PBEsol+D3(BJ) gives monoclinic Sn5SiN8 (space group Pm, monoclinic) (remark: doubtful) a hole effective mass (harmonic mean over directions) of 1.876 m_0.

r²SCAN gives hexagonal PdLa2Si3 (space group P6/mmm, hexagonal) a lattice parameter a of 8.319 Å and a cell parameter along the c axis of 4.411 Å.

r²SCAN predicts that a neutral Ru vacancy (site 1 of 4) in orthorhombic Rh2Ru4NbTa (space group Pmm2, orthorhombic) (32-atom host supercell) has an average displacement of first-nearest-neighbor atoms away from the defect site of -0.019 Å and a maximum displacement of a host atom from its unrelaxed position of 0.037 Å.

LDA gives a Rh atom occupying a W lattice site in 2H-WS2 (1 out of 8) (remark: doubtful: it includes the strain energy of another functional's geometry) a substitutional energy of 3.96 eV.

r²SCAN predicts that YMn2Ga2C (space group P4/mmm) has an electronic DOS in a window of about ±0.4 eV centered on the Fermi energy of 0.387 states/eV per atom, a spin polarization ratio near the Fermi energy of 25.84 % and a maximum local spin moment of 2.846 μ_B.

PBEsol gives the hexagonal Al3NiSc3Si2 (10-10) surface (space group P-62m, hexagonal) (5.7 Å thick layer) an electronic DOS in a window of about ±0.2 eV centered on the Fermi energy of 0.443 states/eV per atom.

BEEF-vdW gives In2SbAsSn2S2 (space group Pm) an electronic DOS in a window of about ±0.4 eV centered on the Fermi energy of 0.128 states/eV per atom.

SevenNet-0 (machine-learned potential) predicts that tetragonal TaZr4C4 (space group I4/m, tetragonal) (remark: without LO-TO splitting) has a highest optical phonon frequency at Γ of 624 cm^-1.

LDA gives a Sn atom occupying an As lattice site (next to 1 As and 3 Re) in cubic Re3As7 (space group Im-3m, cubic) (1 out of 28) an electronic DOS in a window of about ±0.4 eV centered on the Fermi energy of 0.413 states/eV per atom.

r²SCAN gives the rock-salt NpS (001) surface (10.8 Å thick layer) an electronic DOS in a window of about ±0.2 eV centered on the Fermi energy of 0.973 states/eV per atom, a spin polarization ratio near the Fermi energy of 52.75 % and a maximum local spin moment of 4.050 μ_B.

PBEsol predicts that the orthorhombic AgNaN2O4 (100) surface (space group Fdd2, orthorhombic) (9.6 Å thick layer) has a specific surface energy of 0.10 J m⁻².

r²SCAN predicts that a 2D sheet of 1T-CoSe2 (layer count 1) (remark: doubtful: it includes the strain energy of another functional's geometry) has a heat of formation of -0.24 eV per atom.

HSE06 gives monoclinic BiInHg2Sr (space group C2/m, monoclinic) a theoretical energy band gap of 0.00 eV.

HSE06 predicts that an Y atom occupying an In lattice site (11-fold site) in trigonal In3Pt2 (space group P-3m1, trigonal) (1 out of 18) (remark: doubtful: it includes the strain energy of another functional's geometry) has a substitutional energy of -1.31 eV.

LDA predicts that the rhombohedral ZrCrCN (11-20) surface (space group R3m, rhombohedral) (6.3 Å thick layer) (remark: not the ground state) has an electronic DOS in a window of about ±0.2 eV centered on the Fermi energy of 0.601 states/eV per atom, a spin polarization ratio near the Fermi energy of -7.40 % and a maximum local spin moment of 1.524 μ_B.

HSE06 predicts that monoclinic Pd4TiZrHfAs4 (space group Pm, monoclinic) has a theoretical HOMO-LUMO energy gap ΔEHL of 0.000 eV.